Simulation summary

When a freestanding 0.77-nm-thick (100)-oriented thin film of iridium (Fm-3m, No. 225) (4 atomic planes, ordered array of 6.7 Cl adatoms per nm² on the upper surface, at 300 K, current flow in the [001] direction) is calculated with DFT-r2SCAN (remark: not checked against measurements), the ballistic conductance normalised to width is 14.8 G₀/nm, the G_ballistic/A is 1.48 ×10¹⁵ S/m², the ratio of ballistic conductance per cross-sectional area to that of the bulk is 0.734, the electrical conductivity normalized to the bulk value for the same constant relaxation time is 0.424 and the G_bal/G_bal,clean along the same crystal direction is 0.664.
When a free-standing 1.22 nm thick (111) film of CoAl (Pm-3m) (15 atomic layers, both faces Al-terminated, 300 K, current along [1-21]) is calculated with DFT-PBEsol (remark: not checked against measurements), the width-normalised ballistic conductance for a chemical potential shift of -0.2 eV is 9.89 G₀/nm, the width-normalised ballistic conductance for a chemical potential shift of -0.1 eV is 9.87 G₀/nm, the width-normalised ballistic conductance for a chemical potential shift of +0.1 eV is 7.70 G₀/nm and the width-normalised ballistic conductance for a chemical potential shift of +0.2 eV is 7.28 G₀/nm.
When a freestanding 1.87-nm-thick (110)-oriented thin film of tantalum metal (Im-3m, No. 229) (d = 8 ML, current parallel to [001], T = 300 K) is calculated with PBEsol on rescaled r²SCAN geometries (remark: not checked against measurements), the ballistic conductance normalised to width is 40.7 G₀/nm, the G_ballistic/A is 1.70 ×10¹⁵ S/m², the ratio of ballistic conductance per cross-sectional area to that of the bulk is 0.918 and the electrical conductivity normalized to the bulk value for the same constant relaxation time is 0.830.
We ran DFT-r2SCAN on a free-standing 0.21 nm thick (0001) film of Ru (P63/mmc) (1 atomic layer, 300 K, current along [11-20]) (remark: not checked against measurements; magnetic here, unlike the bulk, perhaps spuriously) and found that its width-normalised ballistic conductance for a chemical potential shift of -0.2 eV is 8.04 G₀/nm, its width-normalised ballistic conductance for a chemical potential shift of -0.1 eV is 8.13 G₀/nm, its width-normalised ballistic conductance for a chemical potential shift of +0.1 eV is 8.24 G₀/nm and its width-normalised ballistic conductance for a chemical potential shift of +0.2 eV is 8.27 G₀/nm.
We ran DFT-r2SCAN on a free-standing 0.54 nm thick (100) film of Cu (Fm-3m) (3 atomic layers, 300 K, current along [011]) (remark: not checked against measurements) and found that its width-normalised ballistic conductance for a chemical potential shift of -0.2 eV is 8.84 G₀/nm, its width-normalised ballistic conductance for a chemical potential shift of -0.1 eV is 8.91 G₀/nm, its width-normalised ballistic conductance for a chemical potential shift of +0.1 eV is 9.02 G₀/nm and its width-normalised ballistic conductance for a chemical potential shift of +0.2 eV is 9.06 G₀/nm.
We ran PBEsol on rescaled r²SCAN geometries on a free-standing 0.88 nm thick (0001) film of NbSi2 (P6222) (4 atomic layers, 300 K, current along [11-20]) (remark: not checked against measurements) and found that its ballistic conductance normalised to width is 7.06 G₀/nm, its G_ballistic/A is 0.625 ×10¹⁵ S/m², its ratio of ballistic conductance per cross-sectional area to that of the bulk is 1.74 and its electrical conductivity normalized to the bulk value for the same constant relaxation time is 1.50.
When a free-standing 3.07 nm thick (111) film of CoSi2 (Fm-3m) (30 atomic layers, both faces Si-terminated and cut 0.77 Å above the next Co layer, with 8.2 N atoms/nm² adsorbed in an ordered layer on the top face, 300 K, current along [10-1]) is calculated with RPBE on rescaled r²SCAN geometries (remark: not checked against measurements), the width-normalised ballistic conductance for a chemical potential shift of -0.2 eV is 30.1 G₀/nm, the width-normalised ballistic conductance for a chemical potential shift of -0.1 eV is 28.7 G₀/nm, the width-normalised ballistic conductance for a chemical potential shift of +0.1 eV is 25.6 G₀/nm and the width-normalised ballistic conductance for a chemical potential shift of +0.2 eV is 23.6 G₀/nm.
When a freestanding 3-nm-thick (111)-oriented thin film of molybdenum (Im-3m, No. 229) (d = 33 ML, current parallel to [1-21], T = 300 K) is calculated with RPBE on rescaled r²SCAN geometries (remark: not checked against measurements), the width-normalised ballistic conductance for a chemical potential shift of -0.2 eV is 21.4 G₀/nm, the width-normalised ballistic conductance for a chemical potential shift of -0.1 eV is 19.7 G₀/nm, the width-normalised ballistic conductance for a chemical potential shift of +0.1 eV is 18.9 G₀/nm and the width-normalised ballistic conductance for a chemical potential shift of +0.2 eV is 21.4 G₀/nm.